- neutral Ge–O bond hydrolysis in Ge(OH)<sub>3</sub>–OGe(OH)<sub>3</sub> (GeO<sub>2</sub> cluster model) in water, model with 6 extra explicit waters, reacting associatively in pure water: ωB97M-V/C-PCM//B3LYP-D4 (remark: this method missed its lab check; in ωB97M-V/SMD it lies below a neighboring minimum, so is no barrier from that side) relative free energy of the second transition structure (H transfer) at 25 °C, with the sum of the isolated reactants set to zero 32.0 kJ mol⁻¹, Gibbs free energy of TS3 (H transfer) relative to the separated reactants at 25 °C 33.6 kJ mol⁻¹
- F⁻ attack on an Y(OH)<sub>2</sub>(H<sub>2</sub>O)-OY(OH)<sub>2</sub>(H<sub>2</sub>O) cluster representing Y<sub>2</sub>O<sub>3</sub> with Y–O bond rupture in aqueous medium, explicit solvation by 3 further H2O, 1 mol dm⁻³ etchant, mechanism in which the metal first coordinates the new ligand: LC-ωPBE-D3(BJ)/SMD//B3LYP-D4 (remark: this method missed its lab check; in ωB97M-V/SMD it lies below a neighboring minimum, so is no barrier from that side; includes the metal's uptake of water; the metal may hold too few waters; forms with a further bridge, which can be much lower, were left out) ΔG(separated reactants → TS2) for Y–O bond cleavage with transfer of hydrogen at 25 °C -39.9 kJ mol⁻¹
- H<sub>2</sub>O<sub>2</sub>-induced oxidation in water of the In–As linkage in an In(OH)<sub>2</sub>(H<sub>2</sub>O)–AsH<sub>2</sub> cluster representing InAs, 2 additional explicit water molecules, 1 M etchant, stepwise oxidation: ωB97M-V/C-PCM//B3LYP-D4 (remark: this method missed its lab check; probably too high, as this functional overestimates saddles with a long O-O bond; includes the metal's uptake of water; the metal may hold too few waters) ΔG‡ of TS2 measured from the separated reactants at 25 °C (As–O formation with In–As and O–O scission and H transfer) 103.0 kJ mol⁻¹
- F⁻ attack on a SiH<sub>2</sub>(GeH<sub>3</sub>)-GeH<sub>3</sub> cluster representing SiGe with Si–Ge bond rupture in aqueous medium, microsolvated with 1 extra H2O, 1 mol·L⁻¹ etchant, associative (via adduct): ωB97M-V/C-PCM//B3LYP-D4 (remark: this method missed its lab check; no saddle was found, so a constrained structure stands in for it; with so few waters the separated reactants lie too high, so the etchant seems too reactive) ΔG of TS2 vs. separated reactants (Si–Ge cleavage, 25 °C) 19.3 kJ mol⁻¹, ΔG(isolated reactants → TS3) at 25 °C with the Si-O bond forming in TS3 27.0 kJ mol⁻¹
- cleavage of the Nb–O bond by aqueous F⁻ in the NbO(OH)2-ONbO(OH)2 cluster model of Nb2O5, 3 additional explicit water molecules, 1 M etchant, pathway in which the metal first binds the incoming group: LC-ωPBE-D3(BJ)/SMD//B3LYP-D4 (remark: this method missed its lab check; no saddle was found, so a constrained structure stands in for it; includes the metal's uptake of water; the metal may hold too few waters; forms with a further bridge, which can be much lower, were left out) ΔG of TS2 vs. separated reactants (Nb–O cleavage, 25 °C) -10.9 kJ mol⁻¹
- Si–N bond cleavage by F⁻ in the silicon nitride cluster model SiF<sub>3</sub>-N(SiH<sub>3</sub>)<sub>2</sub> in aqueous solution, no extra explicit waters, [etchant] = 1 mol/L, by an associative mechanism: ωB97M-V/SMD//B3LYP-D4 (remark: this method missed its lab check; no saddle was found, so a constrained structure stands in for it; in ωB97M-V/SMD it lies below a neighboring minimum, so is no barrier from that side; with so few waters the separated reactants lie too high, so the etchant seems too reactive) ΔG of TS2 vs. separated reactants (Si–N cleavage, 25 °C) 47.9 kJ mol⁻¹
- the aqueous cleavage of the Si-C bond of SiH-CH2 at a corner of the cage Si4(CH2)6, whose other corners bear H (a cluster model of SiC) by acid hydrolysis with H3O⁺, 3 further explicit waters, etchant at 1 mol/L, dissociative path: ωB97M-V/SMD//B3LYP-D4 (remark: this method missed its lab check; in ωB97M-V/SMD it lies below a neighboring minimum, so is no barrier from that side; probably too high, as the hydronium must stay beside the bond) Gibbs energy of the second transition state relative to the separated reactants (Si-C breaks, 25 °C) 160.4 kJ/mol
- aqueous cleavage of the Si-Ge bond of SiH2-Ge on an edge of a ten-atom cage cut from silicon and capped with H, as on a (100) face, with Si elsewhere (a cluster model of SiGe) by F⁻, associative attack at 1 molar etchant, with 3 more water molecules included explicitly: PBE0-D3(BJ)/SMD//B3LYP-D4 (remark: this method missed its lab check; no saddle was found, so a constrained structure stands in for it) ΔG of TS2 vs. separated reactants (Si–Ge cleavage, 25 °C) 73.1 kJ mol⁻¹